K2MgGeS4 in I-42m, #121 by r2SCAN+D3(BJ)-ATM (remark: without LO-TO splitting) → highest phonon wavenumber at q = 0 (without LO–TO splitting) 406 cm-1
Co2NiGe2 in R3m, -0.8% uniaxial strain along [11-20] by DFT-PBEsol (remark: without LO-TO splitting) → highest phonon wavenumber at q = 0 (without LO–TO splitting) 283 cm-1